Calculations on a threefold-coordinated Si atom bonded to two Ge and one O close to the interface between a HfO2/SiO2 bilayer and Si0.75Ge0.25(001) epitaxially strained to Si (0.4 Å into the Si0.75Ge0.25 from interface 4, the lower (001) face of Si0.75Ge0.25 against SiO2, total charge 0, reaction: Si• + HF → Si-F + H) with LC-ωPBE (remark: one path at one site in one model; the molecule starts bonded to another atom; the released atom ends up bonded, not free; an end point may not be fully relaxed; the path dips below its start; not checked against measurements) yield a ΔEIS vs. DB⁰ + HF(g) of -0.63 eV.
Calculations on a Si dangling bond (backed by two Si and one Ge, a model of the Pb1 centre) near the interface of SiO2 on Si0.5Ge0.5(001) strained to Si (1.0 Å into the Si0.5Ge0.5 from interface 1, total charge 0, reaction: Si• + HF → Si-F + H) with HISS (remark: one path at one site in one model; the released atom ends up bonded, not free; not checked against measurements) yield a ΔEIS vs. DB⁰ + HF(g) of -0.14 eV and an energy change from the isolated neutral dangling bond and gaseous HF to the final state of 0.17 eV.
Calculations on a Ge DB (Si3≡Ge•) near the relaxed-Si0.75Ge0.25(001)/SiO2 interface (0.5 Å into the Si0.75Ge0.25 from interface 2, total charge 0, reaction: Ge• + HF → Ge-F + H) with RPBE (remark: one path at one site in one model; the released atom ends up bonded, not free; not checked against measurements) yield a ΔEIS vs. DB⁰ + HF(g) of 0.32 eV and an apparent activation energy relative to the separated neutral dangling bond and gas-phase HF of 1.49 eV.